Calculated properties

crystal, space group, method, remark, net magnetic moment [μB/atom]
MgNiMnF6, P42nm, r2SCAN+U, the magnetic order is undecided, 0.0
ThSn2N, Cmcm, r2SCAN+rVV10, -, 0.0
Sc2SiS, Cmcm, r2SCAN meta-GGA, -, 0.0
Cs2Sn2Te3, I213, r2SCAN meta-GGA, -, 0.0